DFT results

SnCoK2O4 (space group I-4) by HSE => theoretical minimum direct band gap 2.78 eV, theoretical fundamental gap including spin–orbit effects 2.43 eV
Li3Sc2PuTe6 (space group C2/m) by r²SCAN+rVV10 shifted to the HSE06 gap => refractive index approximately perpendicular to (001) at a wavelength of 589 nm 3.15, index of refraction at 589 nm along a principal axis tilted 37° from b 3.90, 589 nm refractive index along an indicatrix axis inclined at 38° to a 3.95